DFT results

Compound, Symmetry, System, Method, Remark, Largest spin moment on one atom [μB], measured
ScBi2S4Br, C2/m, "neutral S-on-Br antisite, 48-atom cell", OFR2, "doubtful: differences from other cells or methods may come from unequal k-meshes, smearings or other settings", 0.554, -
double perovskite Ca₂FeSbO₆, -, -, r2SCAN, not the ground state, 4.070, -
Mn-Fe-Ni compound Mn₂Fe₃Ni₃, "P4mm, No. 99", -, PBEsol, doubtful: a reported test of magnetic order or of stability may not show what is said of it, 2.771, -
Sc-Rh-In compound Sc₅RhIn₄, "P4/mmm, No. 123", "(110) slab, 8.9 Å thick film", LDA, -, 0.001, -
CaFeTeO6, P312, -, LDA, -, 1.686, -
Eu₂GeSe₄, "P2₁, No. 4", "substitutional La on the Eu site (La_Eu) (site 1 of 2), 1/8 substitution", HSE06, -, 6.948, -
MnNi2S6, C2/m, "sheet, 1 layer", r2SCAN, -, 3.035, -
ilmenite nickel titanate, "R3̄, No. 148", -, MS1, not the ground state, 1.668, "ordered moment = 2.3 μB (for Ni, neutron diffraction)"